Calculated properties

Task: estimate the DFT-HSE06 result for a random solid solution of GdTixSc1−xO3 (x = 0.25) (Pnma).
Answer: calculated bandgap energy 2.5 eV

When NbN (Fm-3m) is measured, the work function is 4.72 eV (MOCVD film, few at.% C and O).
Q: What does DFT-r2SCAN give for the rock salt NbN(331) surface (terminated by N over Nb)?
A: The work function Φ is 3.9 eV.

Q: What does r2SCAN+rVV10 with HSE06 band edges give for Si_P in K3AlP2 (P-1) (2i site at (0.5, 0.83, 0.32)) (remark: further charges may be stable)?
A: The (0/−1) defect level above the top of the valence band is 0.81 eV and the (0/−1) defect level below the bottom of the conduction band is 0.60 eV.

Q: What does r2SCAN+rVV10 give for the CuSe2O5(110) surface (C2/c) (terminated by O over Se and 2 O)?
A: The out-of-plane displacement of outer oxygen atoms (positive away from the slab centre) is 0.02 Å.

Task: estimate the r2SCAN+U result for BaYFe2O5 (P4/mmm).
Answer: heat of formation -2.6 eV/atom

Q: What does r2SCAN+U give for Va_Fe^{0} in Sr2FeO4 (I4/mmm) (Fe-rich conditions)?
A: The E_form is 6.6 eV.

Q: What does DFT-HSE06 give for Mg2Ga2Te2S3 (P-3m1)?
A: The calculated monolayer energy gap is 2.45 eV.

Q: What does DD-RSH-CAM give for Ge_B in Y(BH4)3 (Fm-3c) (remark: further charges may be stable)?
A: The (+1/−1) defect level above the top of the valence band is 6.30 eV and the (+1/−1) defect level below the bottom of the conduction band is 1.87 eV.

Q: What does r2SCAN with HSE06 band edges give for Va_Bi in Ba2LaBiO6 (C2/m) (in the growth environment that most promotes this defect)?
A: The formation energy at the VBM for charge state +3 is 1.03 eV, the formation energy at the VBM for charge state +2 is 1.90 eV, the formation energy at the VBM for charge state 0 is 5.97 eV, the formation energy at the VBM for charge state -1 is 7.96 eV, the formation energy at the VBM for charge state -2 is 10.55 eV and the formation energy at the VBM for charge state -3 is 12.65 eV.

Q: What does DFT-r2SCAN give for Zr4CN3 (Pm-3m)?
A: The cell volume per atom is 12 Å³ per atom.

Q: What does r2SCAN with HSE06 band edges give for Al_Si in Ho2Si4CN6 (P2_1/c) (atomic position 4e: 0.18, 0.23, 0.66) (remark: further charges may be stable; 4f levels left out)?
A: The (0/−1) defect level above the top of the valence band is 0.55 eV and the (0/−1) defect level below the bottom of the conduction band is 3.87 eV.

Q: What does r2SCAN+rVV10 give for InCrSe3 (Cmc2_1)?
A: The E_exf per unit area is 20.2 meV Å⁻², the E_exf per atom is 51 meV per atom, the ΔV_vac across the monolayer is 0.03 eV and the layer thickness z_max − z_min from atomic coordinates is 7.01 Å.

Q: What does r2SCAN with HSE06 band edges give for Mg_In in Ba2InGaO5 (Imma) (remark: further charges may be stable)?
A: The no-phonon line energy for electron trapping by the defect in charge state 0 is 2.39 eV, the dFC (electron capture, initial charge state 0) is 0.90 eV, the mean phonon energy Eph for capture of an electron by the 0 charge state is 47 meV, the lower bound to the Huang-Rhys S factor for electron capture at a centre in charge state 0 is 19.0, the classical barrier height Eb for radiationless electron capture at defect charge 0 is 0.61 eV and the emission maximum assuming radiative electron capture by a center of charge 0 is 1.49 eV.

Task: estimate the r2SCAN with HSE06 band edges result for F_N in Ba3NF3 (P2_1/m) (atomic chemical potentials pinned by the products of host decomposition) (remark: further charges may be stable).
Answer: formation energy (EF = Eg/2) 0.03 eV

Q: What does r2SCAN+rVV10 give for a random alloy of Cd0.5Mn0.5Se (P63mc)?
A: The cell volume per atom is 27 Å³ per atom.

Task: estimate the r2SCAN with HSE06 band edges result for Va_Cu in 2H-CuAlO2 (P6_3/mmc).
Answer: (0/−1) defect level above the top of the valence band 0.17 eV and (0/−1) defect level below the bottom of the conduction band 3.33 eV

Task: estimate the r2SCAN with HSE06 band edges result for B vacancy in RbNa2BO3 (Pmmn) (remark: further charges may be stable).
Answer: no. of unpaired e⁻ (charge -1) 2, no. of unpaired e⁻ (charge -2) 1 and no. of unpaired e⁻ (charge -3) 0.00

Task: estimate the r2SCAN with HSE06 band edges result for Br_Se in Cu3POSe3 (Cm) (Wyckoff position 4b at (0.03, 0.26, 0.84), most favourable chemical potential limit for the defect).
Answer: formation energy at the VBM for charge state +1 1.30 eV and formation energy at the VBM for charge state -1 1.64 eV

Q: What does DFT-HSE06 give for Va_Bi in BiCdS2Br (C2/m) (remark: further charges may be stable)?
A: The (+3/+1) defect level above the top of the valence band is 0.65 eV, the (+3/+1) defect level below the bottom of the conduction band is 1.93 eV, the (+1/−3) defect level above the top of the valence band is 1.40 eV and the (+1/−3) defect level below the bottom of the conduction band is 1.18 eV.

Q: What does r2SCAN+rVV10 give for MnCr3Se8 (R-3m)?
A: The net magnetisation M of the isolated layer is 9.81 μB per formula unit, the layer thickness z_max − z_min from atomic coordinates is 2.99 Å, the lattice strain on going from bulk to free-standing monolayer is -1.6 %, the bulk interlayer spacing is 5.93 Å and the shortest interlayer contact distance d_min is 3.64 Å.

Task: estimate the r2SCAN with HSE06 band edges result for As_F in SrZnAsF (P4/nmm).
Answer: (+2/+1) defect level above the top of the valence band 0.51 eV, (+2/+1) defect level below the bottom of the conduction band 0.99 eV, (+1/0) defect level above the top of the valence band 0.58 eV and (+1/0) defect level below the bottom of the conduction band 0.93 eV

Task: estimate the DFT-r2SCAN result for the Dy2MgGe2(100) surface (P4/mbm) (terminated by half a layer of Mg over Ge).
Answer: work function Φ 3.9 eV

Task: estimate the r2SCAN with HSE06 band edges result for Va_P in ordered ZnGeAs0.5P1.5 (C2) (Wyckoff 2b, (x, y, z) = (0, 0.76, 0.5)) (remark: further charges may be stable).
Answer: no-phonon line energy for electron trapping by the defect in charge state 0 1.01 eV, dFC (electron capture, initial charge state 0) 0.19 eV, mean phonon energy Eph for capture of an electron by the 0 charge state 27 meV, lower bound to the Huang-Rhys S factor for electron capture at a centre in charge state 0 7.0, classical barrier height Eb for radiationless electron capture at defect charge 0 0.92 eV and emission maximum assuming radiative electron capture by a center of charge 0 0.83 eV

Q: What does DFT-r2SCAN give for the In5S8(100) surface (F-43m) (terminated by 2 S over In2S2)?
A: The out-of-plane displacement of outer sulfur atoms (positive away from the slab centre) is 0.15 Å.

Q: What does DFT-HSE06 give for the NaNbO2F2(001) surface (P2_1/c) (terminated by O over NaF, from the bulk band edges)?
A: The electron affinity (EA) is 4.0 eV.

Task: estimate the DFT-HSE06 result for V on Ga's site in chalcopyrite GaAlAs2 (I-42d).
Answer: (0/−1) defect level above the top of the valence band 1.54 eV and (0/−1) defect level below the bottom of the conduction band 0.54 eV

Task: estimate the DD-RSH-CAM result for interstitial H in Y2TeSe2 (Immm).
Answer: (+1/−1) defect level above the top of the valence band 1.60 eV and (+1/−1) defect level below the bottom of the conduction band 0.82 eV

Task: estimate the r2SCAN with HSE06 band edges result for Li_Mg in wolframite-type MgMoO4.
Answer: (0/−1) defect level above the top of the valence band 0.96 eV and (0/−1) defect level below the bottom of the conduction band 2.98 eV

Q: What does DFT-HSE06 give for Si_P in Sr2GaSiP (P2_1/m) (remark: further charges may be stable)?
A: The (+1/0) defect level above the top of the valence band is 0.33 eV and the (+1/0) defect level below the bottom of the conduction band is 0.11 eV.

Task: estimate the DFT-HSE06 result for vanadium at the Mg position in Mg3SeS2 (Immm) (4i site at (0, 0, 0.33)).
Answer: (+1/0) defect level above the top of the valence band 0.97 eV and (+1/0) defect level below the bottom of the conduction band 2.25 eV

Task: estimate the DFT-r2SCAN result for the Sm2O2Se(0001) surface (P-3m1) (terminated by O over Sm) (remark: 4f levels left out).
Answer: mean of the two principal surface stresses (tension positive) 4.0 N/m

Task: estimate the DFT-HSE06 result for a neodymium atom occupying a silver lattice site in AgZnVO₄ (I-4) (remark: further charges may be stable; 4f levels left out).
Answer: (+2/0) defect level above the top of the valence band 2.18 eV and (+2/0) defect level below the bottom of the conduction band 1.58 eV